Calculated properties

We ran HSE06-D3(BJ)//r2SCAN+rVV10 with a ωB97M-V cluster correction on the etch step (*O)3Si(OH) + HF(g) → (*O)2SiF(OH) + *OH (HF breaking the Si-O back bond) on amorphous SiO2 with 1.4 free OH per nm² (at the Si that starts bonded to O at 1.62, O at 1.63, O at 1.65 and O at 1.66 Å, whose 1.66 Å bond breaks, 1.45 nm² cell) (remark: not checked against measurements; one patch of a glass that a learned potential made; one site of one small amorphous model; the surface is metastable, as it has a lower form) and found that its energy change on adsorption of the intact reactant (negative if bound) is -0.37 eV and its energy change on forming the product from the separated reactants is -1.93 eV.
We ran HSE06-D3(BJ)//r2SCAN+rVV10 on the etch step (*Si)2(*SiCl)SiCl + Br2(g) → (*Si)2SiBrCl + *SiBrCl (Br2 breaking the Si-Si dimer bond) on Si(100)-(2×1), with one Cl on each dimer atom (1.18 nm² cell) (remark: not checked against measurements) and found that its energy change on adsorption of the intact reactant (negative if bound) is -0.26 eV.